Calculated properties

[r2SCAN+rVV10] bare Si(100) slab with p(2×2) dimer buckling, surface Si atom (bonded to 3 Si, and to C and Al of the adsorbate; 0.4 Å below the adsorbate-free surface's top heavy atom) beside intact adsorbed AlHMe2, coverage 0.85 per nm² (remark: at best metastable, as a reacted form is lower): length of the shortest silicon–silicon bond = 2.38 Å, maximum bond distance r_max(Si–Si) = 2.43 Å, surface–adsorbate Si–C bond length = 2.03 Å, surface–adsorbate Si–Al bond length = 2.68 Å